{"formula": "amorphous InGaZnO4", "case": "O atom (bonded to 1 In, 1 Ga and 1 Zn; to 1 In, 1 Ga and 2 Zn without the defect; 2.60 Å from the defect) at an O vacancy holding one H (charge +1; as H on metal; the missing O was bonded to 1 In, 1 Ga and 1 Zn; nearest metals Zn at 1.9 Å, Ga at 2.0 Å, In at 2.2 Å, Ga at 2.6 Å and Ga at 2.9 Å)", "xc": "r2SCAN", "remark": "not checked against measurements; a learned potential made the glass; without the cell's charged background, about 0.2 eV higher per unit of positive charge; with the core hole its sign may differ", "initial-state chemical shift of the O 1s binding energy from its mean in the defect-free film [eV]": -0.07, "change in the atom's initial-state O 1s binding energy on introducing the defect [eV]": 0.00}
{"formula": "amorphous In-Ga-Zn oxide (In:Ga:Zn = 1:3:2)", "case": "O atom (bonded to 1 In and 2 Ga; 2.68 Å from the defect) at an O vacancy holding two H (charge +2; as one H on metal and a hydroxyl; the missing O was bonded to 2 In and 1 Ga; nearest metals Ga at 1.9 Å, In at 2.1 Å, In at 2.2 Å, Ga at 3.2 Å and Ga at 3.2 Å)", "xc": "r2SCAN", "remark": "not checked against measurements; a learned potential made the glass; without the cell's charged background, about 0.2 eV higher per unit of positive charge; with the core hole its sign may differ", "initial-state chemical shift of the O 1s binding energy from its mean in the defect-free film [eV]": 0.20, "change in the atom's initial-state O 1s binding energy on introducing the defect [eV]": 0.18}
{"formula": "amorphous 3:1:2 indium-gallium-zinc oxide", "case": "O atom (bonded to 2 In and 1 Ga; 3.53 Å from the defect) at an O vacancy holding two H (charge +2; as one H on metal and a hydroxyl; the missing O was bonded to 4 In; nearest metals In at 2.0 Å, In at 2.2 Å, In at 2.3 Å, In at 2.5 Å and Ga at 3.5 Å)", "xc": "r2SCAN", "remark": "not checked against measurements; a learned potential made the glass; includes a lasting rearrangement of the glass; without the cell's charged background, about 0.2 eV higher per unit of positive charge; with the core hole its sign may differ", "initial-state chemical shift of the O 1s binding energy from its mean in the defect-free film [eV]": -0.29, "change in the atom's initial-state O 1s binding energy on introducing the defect [eV]": 0.08}
{"formula": "amorphous In2O3", "case": "O atom (bonded to 4 In; 3.11 Å from the defect) at an O vacancy holding one H (charge -1; as H on metal; the missing O was bonded to 3 In; nearest metals In at 2.1 Å, In at 2.4 Å, In at 2.5 Å, In at 3.2 Å and In at 3.6 Å)", "xc": "r2SCAN", "remark": "not checked against measurements; a learned potential made the glass; it may ionize in a larger cell; metals trap two of the electrons, and in HSE06 such forms are almost never as stable as charge +1; includes a lasting rearrangement of the glass; without the cell's charged background, about 0.2 eV higher per unit of positive charge; with the core hole its sign may differ", "initial-state chemical shift of the O 1s binding energy from its mean in the defect-free film [eV]": 0.19, "change in the atom's initial-state O 1s binding energy on introducing the defect [eV]": 0.14}
{"formula": "amorphous Ga2O3", "case": "O atom (bonded to 3 Ga; 2.96 Å from the defect) (the higher in shift of 2 such) at an O vacancy (charge 0; the missing O was bonded to 3 Ga; nearest metals Ga at 1.2 Å, Ga at 1.9 Å, Ga at 2.5 Å, Ga at 3.3 Å and Ga at 3.4 Å)", "xc": "r2SCAN", "remark": "not checked against measurements; a learned potential made the glass; includes a lasting rearrangement of the glass; with the core hole its sign may differ", "initial-state chemical shift of the O 1s binding energy from its mean in the defect-free film [eV]": 0.44, "change in the atom's initial-state O 1s binding energy on introducing the defect [eV]": -0.08}
{"formula": "amorphous 2:1:1 indium-gallium-zinc oxide", "case": "O atom (bonded to 1 In, 1 Ga and 1 Zn; 3.90 Å from the defect) at an O vacancy (charge 0; the missing O was bonded to 2 In and 2 Zn; nearest metals Zn at 1.6 Å, Zn at 1.9 Å, In at 2.1 Å, In at 2.5 Å and Ga at 3.4 Å)", "xc": "r2SCAN", "remark": "not checked against measurements; a learned potential made the glass; with the core hole its sign may differ", "initial-state chemical shift of the O 1s binding energy from its mean in the defect-free film [eV]": -0.22, "change in the atom's initial-state O 1s binding energy on introducing the defect [eV]": -0.03}
{"formula": "amorphous ternary oxide containing indium and zinc in a mole ratio of 1 to 1", "case": "O atom (of a hydroxyl; neighbours Zn at 1.99 Å (which has 4 O), In at 2.20 Å (6 O), In at 2.27 Å (6 O); H at 1.023 Å; 1.02 Å from the defect) at interstitial H (charge -1; as a hydroxyl; nearest metals Zn at 2.0 Å, In at 2.4 Å, In at 2.7 Å, In at 2.7 Å and In at 3.0 Å)", "xc": "r2SCAN", "remark": "not checked against measurements; a learned potential made the glass; metals trap two of the electrons, and in HSE06 such forms are almost never as stable as charge +1; without the cell's charged background, about 0.2 eV higher per unit of positive charge; with the core hole its sign may differ", "initial-state chemical shift of the O 1s binding energy from its mean in the defect-free film [eV]": 0.00, "change in the atom's initial-state O 1s binding energy on introducing the defect [eV]": 0.51}
{"formula": "amorphous ternary oxide containing gallium and zinc in a mole ratio of 1 to 5", "case": "O atom (bonded to 4 Zn; 3.24 Å from the defect) at interstitial H (charge -1; as a hydroxyl; nearest metals Zn at 2.5 Å, Zn at 2.5 Å, Zn at 2.6 Å, Zn at 2.6 Å and Zn at 3.1 Å)", "xc": "r2SCAN", "remark": "not checked against measurements; a learned potential made the glass; metals trap two of the electrons, and in HSE06 such forms are almost never as stable as charge +1; includes a lasting rearrangement of the glass; without the cell's charged background, about 0.2 eV higher per unit of positive charge; with the core hole its sign may differ", "initial-state chemical shift of the O 1s binding energy from its mean in the defect-free film [eV]": 0.25, "change in the atom's initial-state O 1s binding energy on introducing the defect [eV]": 0.15}
{"formula": "amorphous 2:1:2 indium-gallium-zinc oxide", "case": "O atom (bonded to 2 In, 1 Ga and 1 Zn; 3.16 Å from the defect) at an O vacancy holding one H (charge +1; as H on metal; the missing O was bonded to 3 In and 1 Ga; nearest metals Ga at 1.9 Å, In at 2.2 Å, In at 2.4 Å, In at 2.5 Å and Ga at 3.4 Å)", "xc": "r2SCAN", "remark": "not checked against measurements; a learned potential made the glass; without the cell's charged background, about 0.2 eV higher per unit of positive charge; with the core hole its sign may differ", "initial-state chemical shift of the O 1s binding energy from its mean in the defect-free film [eV]": 0.45, "change in the atom's initial-state O 1s binding energy on introducing the defect [eV]": 0.08}
{"formula": "amorphous 4:2:3 indium-gallium-zinc oxide", "case": "O atom (bonded to 3 In; 2.06 Å from the defect) at interstitial H (charge +1; as a hydroxyl; nearest metals Zn at 2.4 Å, In at 2.5 Å, Zn at 2.5 Å, In at 2.6 Å and In at 2.6 Å)", "xc": "r2SCAN", "remark": "not checked against measurements; a learned potential made the glass; without the cell's charged background, about 0.2 eV higher per unit of positive charge; with the core hole its sign may differ", "initial-state chemical shift of the O 1s binding energy from its mean in the defect-free film [eV]": 0.14, "change in the atom's initial-state O 1s binding energy on introducing the defect [eV]": 0.30}
{"formula": "amorphous 5:1:6 indium-gallium-zinc oxide", "case": "O atom (bonded to 1 In and 3 Zn; 3.62 Å from the defect) at an O vacancy (charge 0; the missing O was bonded to 2 In and 1 Ga; nearest metals Ga at 1.5 Å, In at 1.8 Å, Zn at 3.2 Å, In at 3.3 Å and Zn at 3.4 Å)", "xc": "r2SCAN", "remark": "not checked against measurements; a learned potential made the glass; includes a lasting rearrangement of the glass; with the core hole its sign may differ", "initial-state chemical shift of the O 1s binding energy from its mean in the defect-free film [eV]": -0.05, "change in the atom's initial-state O 1s binding energy on introducing the defect [eV]": -0.11}
{"formula": "amorphous ternary oxide containing indium and gallium in a mole ratio of 3 to 1", "case": "O atom (bonded to 1 In and 2 Ga; to 2 In and 2 Ga without the defect; 2.57 Å from the defect) at an O vacancy holding one H (charge +1; as H on metal; the missing O was bonded to 1 In and 2 Ga; nearest metals Ga at 1.7 Å, In at 2.2 Å, Ga at 2.4 Å, Ga at 2.7 Å and Ga at 3.5 Å)", "xc": "r2SCAN", "remark": "not checked against measurements; a learned potential made the glass; without the cell's charged background, about 0.2 eV higher per unit of positive charge; with the core hole its sign may differ", "initial-state chemical shift of the O 1s binding energy from its mean in the defect-free film [eV]": 0.69, "change in the atom's initial-state O 1s binding energy on introducing the defect [eV]": 0.23}
{"formula": "amorphous 1:3:6 indium-gallium-zinc oxide", "case": "O atom (neighbours Ga at 1.81 Å (which has 4 O), Zn at 1.88 Å (4 O), Zn at 1.91 Å (4 O); 2.96 Å from the defect) at an O vacancy (charge +2; the missing O was bonded to 1 Ga and 3 Zn; nearest metals Zn at 2.0 Å, Zn at 2.5 Å, Zn at 2.7 Å, Ga at 2.8 Å and Ga at 3.1 Å)", "xc": "r2SCAN", "remark": "not checked against measurements; a learned potential made the glass; includes a lasting rearrangement of the glass; without the cell's charged background, about 0.2 eV higher per unit of positive charge; with the core hole its sign may differ", "initial-state chemical shift of the O 1s binding energy from its mean in the defect-free film [eV]": -0.52, "change in the atom's initial-state O 1s binding energy on introducing the defect [eV]": -0.92}
{"formula": "amorphous In-Ga-Zn oxide (In:Ga:Zn = 1:1:4)", "case": "O atom (neighbours Zn at 1.96 Å (which has 4 O), Zn at 2.04 Å (5 O), In at 2.07 Å (5 O), Zn at 2.08 Å (4 O); 2.49 Å from the defect) at interstitial H (charge -1; as H on metal; nearest metals Ga at 1.5 Å, Ga at 2.3 Å, Zn at 2.5 Å, Zn at 3.0 Å and Ga at 3.1 Å)", "xc": "r2SCAN", "remark": "not checked against measurements; a learned potential made the glass; usually not the lowest form at this charge; without the cell's charged background, about 0.2 eV higher per unit of positive charge; with the core hole its sign may differ", "initial-state chemical shift of the O 1s binding energy from its mean in the defect-free film [eV]": -0.63, "change in the atom's initial-state O 1s binding energy on introducing the defect [eV]": -0.94}
{"formula": "amorphous 3:2:1 indium-gallium-zinc oxide", "case": "O atom (bonded to 1 In and 2 Ga; 3.94 Å from the defect) at an O vacancy (charge 0; the missing O was bonded to 2 In and 2 Ga; nearest metals In at 2.1 Å, In at 2.1 Å, Ga at 2.1 Å, Ga at 2.4 Å and In at 3.5 Å)", "xc": "r2SCAN", "remark": "not checked against measurements; a learned potential made the glass; with the core hole its sign may differ", "initial-state chemical shift of the O 1s binding energy from its mean in the defect-free film [eV]": -0.02, "change in the atom's initial-state O 1s binding energy on introducing the defect [eV]": 0.13}
{"formula": "amorphous 2:2:1 indium-gallium-zinc oxide", "case": "O atom (bonded to 2 In, 1 Ga and 1 Zn; 2.89 Å from the defect) at interstitial H (charge -1; as H on metal; nearest metals Zn at 1.6 Å, In at 2.3 Å, In at 2.6 Å, Ga at 3.4 Å and In at 3.6 Å)", "xc": "r2SCAN", "remark": "not checked against measurements; a learned potential made the glass; usually not the lowest form at this charge; without the cell's charged background, about 0.2 eV higher per unit of positive charge; with the core hole its sign may differ", "initial-state chemical shift of the O 1s binding energy from its mean in the defect-free film [eV]": 0.08, "change in the atom's initial-state O 1s binding energy on introducing the defect [eV]": -0.06}
{"formula": "amorphous ternary oxide containing indium and zinc in a mole ratio of 1 to 3", "case": "O atom (bonded to 1 In and 3 Zn; 3.44 Å from the defect) at an O vacancy (charge +2; the missing O was bonded to 3 In and 1 Zn; nearest metals In at 2.0 Å, In at 2.2 Å, In at 2.6 Å, Zn at 2.8 Å and Zn at 2.9 Å)", "xc": "r2SCAN", "remark": "not checked against measurements; a learned potential made the glass; includes a lasting rearrangement of the glass; without the cell's charged background, about 0.2 eV higher per unit of positive charge; with the core hole its sign may differ", "initial-state chemical shift of the O 1s binding energy from its mean in the defect-free film [eV]": 0.01, "change in the atom's initial-state O 1s binding energy on introducing the defect [eV]": -0.13}
{"formula": "amorphous In-Ga-Zn oxide (In:Ga:Zn = 2:1:3)", "case": "O atom (bonded to 1 In, 1 Ga and 1 Zn; 3.67 Å from the defect) at an O vacancy (charge 0; the missing O was bonded to 2 In, 1 Ga and 1 Zn; nearest metals Ga at 1.7 Å, In at 2.1 Å, In at 2.4 Å, Zn at 2.7 Å and Zn at 2.9 Å)", "xc": "r2SCAN", "remark": "not checked against measurements; a learned potential made the glass; it may ionize in a larger cell; with the core hole its sign may differ", "initial-state chemical shift of the O 1s binding energy from its mean in the defect-free film [eV]": -0.61, "change in the atom's initial-state O 1s binding energy on introducing the defect [eV]": 0.13}
{"formula": "amorphous ternary oxide containing gallium and zinc in a mole ratio of 2 to 1", "case": "O atom (bonded to 2 Ga and 1 Zn; 2.95 Å from the defect) at interstitial H (charge -1; as a hydroxyl; nearest metals Ga at 2.5 Å, Ga at 2.5 Å, Zn at 2.9 Å, Ga at 3.0 Å and Ga at 3.2 Å)", "xc": "r2SCAN", "remark": "not checked against measurements; a learned potential made the glass; metals trap two of the electrons, and in HSE06 such forms are almost never as stable as charge +1; includes a lasting rearrangement of the glass; without the cell's charged background, about 0.2 eV higher per unit of positive charge; with the core hole its sign may differ", "initial-state chemical shift of the O 1s binding energy from its mean in the defect-free film [eV]": -0.34, "change in the atom's initial-state O 1s binding energy on introducing the defect [eV]": 0.06}